Simulation summary

Task: estimate the r2SCAN meta-GGA result for AuPd8Ti2 in C2/m.
Answer: interband part of Im ε(ω) at a photon energy of 0.5 eV 85, interband part of Im ε(ω) at a photon energy of 0.75 eV 48, interband part of Im ε(ω) at a photon energy of 1 eV 42, interband part of Im ε(ω) at a photon energy of 1.25 eV 38, interband part of Im ε(ω) at a photon energy of 1.5 eV 36 and interband part of Im ε(ω) at a photon energy of 2 eV 30

Task: estimate the r2SCAN meta-GGA result for La3Rh4Ge2 in C2/m.
Answer: interband part of Im ε(ω) at a photon energy of 3 eV 14 and interband part of Im ε(ω) at a photon energy of 5 eV 7.3

Task: estimate the r2SCAN meta-GGA result for Ca4Ga2Al in R-3m.
Answer: interband part of Im ε(ω) at a photon energy of 3 eV 6.9 and interband part of Im ε(ω) at a photon energy of 5 eV 3.9

Q: What does r2SCAN meta-GGA give for NbZrMg2N4 in P2/m?
A: The interband part of Im ε(ω) at a photon energy of 0.5 eV is 1.8, the interband part of Im ε(ω) at a photon energy of 0.75 eV is 0.50, the interband part of Im ε(ω) at a photon energy of 1 eV is 1.1, the interband part of Im ε(ω) at a photon energy of 1.25 eV is 1.9, the interband part of Im ε(ω) at a photon energy of 1.5 eV is 0.48 and the interband part of Im ε(ω) at a photon energy of 2 eV is 0.18.

Q: What does r2SCAN meta-GGA give for GaZn7Cu5 in Imm2?
A: The interband part of Im ε(ω) at a photon energy of 3 eV is 8.2 and the interband part of Im ε(ω) at a photon energy of 5 eV is 4.9.

Task: estimate the r2SCAN meta-GGA result for InPd5Mg2Si2 in P4/mbm.
Answer: interband part of Im ε(ω) at a photon energy of 3 eV 8.4 and interband part of Im ε(ω) at a photon energy of 5 eV 5.8

Task: estimate the r2SCAN meta-GGA result for Gd2SnH2 in I4/mmm.
Answer: interband part of Im ε(ω) at a photon energy of 0.5 eV 26, interband part of Im ε(ω) at a photon energy of 0.75 eV 22, interband part of Im ε(ω) at a photon energy of 1 eV 22, interband part of Im ε(ω) at a photon energy of 1.25 eV 21, interband part of Im ε(ω) at a photon energy of 1.5 eV 19 and interband part of Im ε(ω) at a photon energy of 2 eV 16

Task: estimate the r2SCAN meta-GGA result for Sn3NiSr in Cmmm.
Answer: interband part of Im ε(ω) at a photon energy of 0.5 eV 40, interband part of Im ε(ω) at a photon energy of 0.75 eV 25, interband part of Im ε(ω) at a photon energy of 1 eV 21, interband part of Im ε(ω) at a photon energy of 1.25 eV 18, interband part of Im ε(ω) at a photon energy of 1.5 eV 16 and interband part of Im ε(ω) at a photon energy of 2 eV 19

Task: estimate the r2SCAN meta-GGA result for AlGa2 in C2/m.
Answer: interband part of Im ε(ω) at a photon energy of 3 eV 8.6 and interband part of Im ε(ω) at a photon energy of 5 eV 1.7

Q: What does r2SCAN meta-GGA give for TlMgAcH in P4/nmm?
A: The interband part of Im ε(ω) at a photon energy of 3 eV is 15 and the interband part of Im ε(ω) at a photon energy of 5 eV is 3.8.

Task: estimate the r2SCAN meta-GGA result for ZnSc4N2S in P-6m2.
Answer: interband part of Im ε(ω) at a photon energy of 0.5 eV 24, interband part of Im ε(ω) at a photon energy of 0.75 eV 43, interband part of Im ε(ω) at a photon energy of 1 eV 30, interband part of Im ε(ω) at a photon energy of 1.25 eV 9.3, interband part of Im ε(ω) at a photon energy of 1.5 eV 7.4 and interband part of Im ε(ω) at a photon energy of 2 eV 7.0

Task: estimate the r2SCAN meta-GGA result for MgPtIn2 in Cmcm.
Answer: interband part of Im ε(ω) at a photon energy of 0.5 eV 65, interband part of Im ε(ω) at a photon energy of 0.75 eV 33, interband part of Im ε(ω) at a photon energy of 1 eV 25, interband part of Im ε(ω) at a photon energy of 1.25 eV 23, interband part of Im ε(ω) at a photon energy of 1.5 eV 21 and interband part of Im ε(ω) at a photon energy of 2 eV 17